Computed values

When a Zn(Al)-Cl(O) pair in alpha-aluminum oxide (charge +1, spin 1/2, about C1 symmetry, nucleus: Al with 6 O at 1.82 to 2.01 Å, 1.87 Å from the atom with the most spin) is calculated with PBEsol on HSE06 geometries (remark: the isotropic part lacks core polarization), the isotropic hyperfine parameter a for ²⁷Al is -19.7 MHz and the ²⁷Al anisotropic hyperfine constant b (A∥ = a + 2b) is 0.65 MHz.
When a V(Al)-Mg(Al) pair in w-aluminum nitride (charge -1, spin 3/2, about Cs symmetry, nucleus: Al with 4 N at 1.87 to 1.89 Å, 3.74 Å from the atom with the most spin, mean of 2 alike) is calculated with r²SCAN on HSE06 geometries (remark: the isotropic part lacks core polarization), the isotropic hyperfine parameter a for ²⁷Al is -8.89 MHz and the ²⁷Al anisotropic hyperfine constant b (A∥ = a + 2b) is 0.29 MHz.